{"formula": "magnesia", "sg": "Fm-3m", "case": "knocked-on oxygen atom, single 74 eV recoil event, 6 Mg nearest neighbours, 184-atom supercell at 0 K, initial velocity ~3° from [211] and 33° from the vector to one of those neighbours, aimed to miss the Mg atom 1.8 Å ahead by 1.1 Å", "xc": "r²SCAN molecular dynamics", "remark": "the pseudopotentials are a few % off in the closest collision", "kinetic energy of the struck atom (at 28.02 fs) [eV]": 5.61, "kinetic energy of the struck atom (at 41.25 fs) [eV]": 1.99, "kinetic energy of the struck atom (at 63.28 fs) [eV]": 0.41, "kinetic energy of the struck atom (at 94.7 fs) [eV]": 0.71, "kinetic energy of the struck atom (at 140.41 fs) [eV]": 0.26, "kinetic energy of the struck atom (at 208.88 fs) [eV]": 0.17}
{"formula": "gas-phase dissociation Zr(CH2Ph)Cl3 → ZrCl3 + CH2Ph", "xc": "r²SCAN-D4//ωB97X-D3(BJ)", "remark": "not checked against measurements", "bond dissociation energy at 0 K [eV]": 2.53}
{"formula": "amorphous InGaZnO4 (a-InGaZnO4)", "case": "Ga atom (neighbours O at 1.80, 1.86, 1.86 and 1.92 Å; nearest metal Ga at 2.72 Å; 2.75 Å from the defect) at an O vacancy (charge +2; the missing O was bonded to 2 Ga and 1 Zn; nearest metals Ga at 1.6 Å, Zn at 1.9 Å, Zn at 2.5 Å, Ga at 2.8 Å and Zn at 3.1 Å)", "xc": "HSE06 ΔSCF on r²SCAN geometries", "remark": "not checked against measurements; a learned potential made the glass; includes a lasting rearrangement of the glass; without the cell's charged background, about 0.2 eV higher per unit of positive charge", "core-level Ga 2p binding-energy shift (relative to its element's mean in the defect-free film) [eV]": 0.27}
{"formula": "SnO2 (P42/mnm) with Pb on 4.17% of the Sn sites (1.1×10²¹ cm⁻³)", "case": "periodic array of neutral dopants, at the undoped r2SCAN lattice, no spin-orbit coupling", "xc": "TASK on r²SCAN geometries", "remark": "the same calculation in HSE06 missed its lab check", "calculated change in the band gap on doping (between the host-like band edges) [eV]": -0.186}